First-principles data

Compound	Space group	Case	Method	Remark	Result
monoclinic IrBaO3	No. 12	point defect In_Ir (site 3 of 4), site fraction 1/6	DFT-PBEsol	-	density of states within about 0.4 eV of the Fermi energy 0.468 states/eV per atom; spin polarization near the Fermi level -10.26 %; net spin magnetic moment per cell 2.28 Bohr magnetons; highest spin moment of any atom 0.590 Bohr magnetons
Nb2W5	R-3m	(0001) surface, 12.9 Å film	optB88-vdW	-	work function Φ 4.39 eV
tetragonal AlZr6Mg	No. 123	point defect Mn_Mg, site fraction 1/4	DFT-HSE06	doubtful	net spin magnetic moment per cell 3.698 Bohr magnetons
NbW4S8Se2	Cm	neutral W-on-Se antisite (site 1 of 2), 30-atom cell, from the pure elements	optB88-vdW	doubtful: it includes the strain energy of another functional's geometry	formation energy 4.76 eV
monoclinic Sn2Cd3MgO8	No. 6	neutral point defect O_i, 56-atom cell, chemical potentials of the pure elements	DFT-HSE06	-	formation energy 1.62 eV
(001) orthorhombic Ni4Nb surface	No. 74	6.1 Å slab	MGGAC	-	work function Φ 4.83 eV
monoclinic AgPdO2	No. 10	-	M08-HX	-	calculated maximum gap around the Fermi energy 4.079 eV; calculated energy gap between occupied and unoccupied states 4.079 eV
PtHfS3Se	-	point defect P_Se in a sheet, 16.7% P substitution	HSEsol	doubtful	IP 6.69 eV
PdAu2Zn2	R-3m	-	DFT-PBEsol	-	volume per atom 15.1 Å³ per atom
rhombohedral Al5P2As2Sb	No. 160	-	DFT-HSE06	-	calculated bandgap energy 0.92 eV
hexagonal SnCu3	No. 194	point defect Pt_Sn, site fraction 1/6	rMS-RPBEl	doubtful: it includes the strain energy of another functional's geometry	ΔE_sub -0.15 eV
YB4	P4/mbm	P substituting for B (site 1 of 3), 1 in 32	DFT-PBEsol	-	density of states within about 0.4 eV of the Fermi energy 0.129 states/eV per atom